Computed values

According to PBEsol, neutral interstitial Ca (Caᵢ) in CaNiGa₄ in #51 (supercell size: 24 atoms, reference: pure elements) (remark: doubtful) has a defect formation energy of 3.23 eV.
At the PBEsol level, a neutral vacancy on the Cd sublattice (V_Cd) (site 4 of 6) in Cd₆S₄SeTe in #156 (supercell size: 36 atoms, reference: pure elements) shows a defect formation energy of 3.05 eV.
At the r²SCAN level, a neutral Sn-on-Te antisite defect (Sn_Te) (site 3 of 3) in ordered Sn₀.₈Ge₀.₂Te in #12 (supercell size: 30 atoms, reference: pure elements) (remark: doubtful) shows a defect formation energy of 1.05 eV.
According to PBEsol, a neutral Mg vacancy (next to 12 Mg) in CaMg14Hf in P-6m2 (32-atom cell, from the pure elements) has a defect formation energy of 0.83 eV.
According to LDA, a neutral vacancy on the Sc sublattice (V_Sc) (site 4 of 5) in YSc₅AlN₇ in #8 (supercell size: 42 atoms, reference: pure elements) (remark: doubtful: it includes the strain energy of another functional's geometry) has a defect formation energy of 9.96 eV.
At the PET-OMat-S (machine-learned potential) level, a neutral Ge vacancy (site 5 of 5) in Si8Ge5Sn3 in P3m1 (64-atom cell, from the pure elements) shows a defect formation energy of 2.44 eV.
According to LDA, a neutral Si interstitial in ZrNbSi2As2 in P4mm (24-atom cell, from the pure elements) (remark: doubtful: it includes the strain energy of another functional's geometry) has a defect formation energy of 2.27 eV.
According to HSE06, a neutral Ge-on-W antisite defect (Ge_W) in W₃Ge in #223 (W-rich limit, 32-atom supercell) (remark: doubtful: it includes the strain energy of another functional's geometry) has a defect formation energy of 0.86 eV.
At the r²SCAN level, a neutral As-on-In antisite defect (As_In) in In₂Al₂P₃As in #42 (supercell size: 32 atoms, reference: pure elements) shows a defect formation energy of 2.24 eV.
At the HSE06 level, neutral interstitial C (Cᵢ) in BaFe₂Al₉ in #191 (supercell size: 24 atoms, reference: pure elements) (remark: doubtful: it includes the strain energy of another functional's geometry) shows a defect formation energy of 2.22 eV.
At the PBEsol level, a neutral H interstitial in Y3AgIn5 in P31m (27-atom cell, from the pure elements) shows a defect formation energy of -0.17 eV.
At the HSE06 level, a neutral Zr-on-Ta antisite defect (Zr_Ta) in ZrTaIr₆ in #123 (supercell size: 32 atoms, reference: pure elements) (remark: doubtful: it includes the strain energy of another functional's geometry) shows a defect formation energy of -0.07 eV.
At the PBEsol level, a neutral Si-on-Au antisite defect (Si_Au) in TbAu₂Si₂ in #139 (supercell size: 25 atoms, reference: pure elements) shows a defect formation energy of 1.39 eV.
According to LDA, a neutral O interstitial in Fe4RhPt in F-43m (24-atom cell, from the pure elements) (remark: doubtful: it includes the strain energy of another functional's geometry) has a defect formation energy of -0.61 eV.
According to PBEsol, a neutral Sn-on-Si antisite defect (Sn_Si) (site 1 of 3) in Sn₃Si₃CGe₅ in #8 (supercell size: 36 atoms, reference: pure elements) has a defect formation energy of 0.42 eV.
According to PBEsol, a neutral vacancy on the Ge sublattice (V_Ge) (next to 4 Nb, 1 Sc and 4 Y) in YScNb₂Ge₂ in #99 (supercell size: 24 atoms, reference: pure elements) has a defect formation energy of 3.75 eV.
According to HSE06, a neutral vacancy on the Zn sublattice (V_Zn) (site 3 of 3) in La₂Zn₄SnGe₃ in #115 (supercell size: 30 atoms, reference: pure elements) (remark: doubtful: it includes the strain energy of another functional's geometry) has a defect formation energy of -0.68 eV.
According to r2SCAN+SOC, a neutral vacancy on the P sublattice (V_P) (next to 3 Pt) in La₂PtPdP₂ in #187 (supercell size: 24 atoms, reference: pure elements) (remark: doubtful: it includes the strain energy of another functional's geometry) has a defect formation energy of 3.38 eV.
According to PBEsol, a neutral Ga vacancy (5-fold site) in Y2AgCu4Ga3 in P-4m2 (30-atom cell, from the pure elements) has a defect formation energy of 1.31 eV.
At the PBEsol level, a neutral vacancy on the Se sublattice (V_Se) (site 6 of 7) in Ti₂Pt₂Se₇Te in #6 (supercell size: 24 atoms, reference: pure elements) (remark: doubtful: it includes the strain energy of another functional's geometry) shows a defect formation energy of 1.99 eV.
According to r2SCAN+D3(BJ), a neutral Ru interstitial in K4RuN6O12 in R-3 (46-atom cell, from the pure elements) has a defect formation energy of 2.21 eV.
At the PBEsol level, a neutral vanadium-on-Co antisite defect in VCoSi in #189 (supercell size: 27 atoms, reference: pure elements) shows a defect formation energy of 0.41 eV.
At the PBEsol level, a neutral vacancy on the Pd sublattice (V_Pd) (next to 2 Au, 1 Ca and 6 Pd) in CaPd₃Au in #74 (supercell size: 30 atoms, reference: pure elements) shows a defect formation energy of 0.99 eV.
According to SevenNet-l3i5 (machine-learned potential), a neutral Zn-on-Hf antisite defect (Zn_Hf) in HfAuZn₄ in #191 (supercell size: 36 atoms, reference: pure elements) has a defect formation energy of 1.47 eV.
According to PBEsol, a neutral Cu-on-Ag antisite defect (Cu_Ag) in IrAgCu₆ in #123 (supercell size: 32 atoms, reference: pure elements) has a defect formation energy of -0.16 eV.
At the LDA level, a neutral S vacancy (site 7 of 7) in Mg4Zn4S7Se in Pm (32-atom cell, from the pure elements) (remark: doubtful: it includes the strain energy of another functional's geometry) shows a defect formation energy of 4.40 eV.
At the MACE-MPA-0 (machine-learned potential) level, a neutral vacancy on the Mg sublattice (V_Mg) (10-fold site) in Mg₂RhIn₃ in #51 (supercell size: 24 atoms, reference: pure elements) shows a defect formation energy of 0.78 eV.
According to PBEsol, a neutral vacancy on the Cu sublattice (V_Cu) in AgCu₂ in #139 (Cu-rich limit, 27-atom supercell) has a defect formation energy of 0.89 eV.
At the rev-vdW-DF2 level, a neutral Ta-on-Hf antisite defect (Ta_Hf) in Hf₂TaNb₃C₆ in #164 (supercell size: 36 atoms, reference: pure elements) (remark: doubtful: it includes the strain energy of another functional's geometry) shows a defect formation energy of 0.86 eV.
At the r²SCAN level, a neutral Sc vacancy in YSc2In3N6 in P4/mmm (48-atom cell, from the pure elements) shows a defect formation energy of 8.94 eV.
According to MS-B86bl, a neutral Se vacancy (site 3 of 7) in W3MoSSe7 in Pm (24-atom cell, from the pure elements) (remark: doubtful: it includes the strain energy of another functional's geometry) has a defect formation energy of 2.78 eV.
At the HSE06 level, a neutral vacancy on the Pd sublattice (V_Pd) (site 2 of 2) in Mg₄Pd₃Au in #166 (supercell size: 32 atoms, reference: pure elements) (remark: doubtful: it includes the strain energy of another functional's geometry) shows a defect formation energy of 1.63 eV.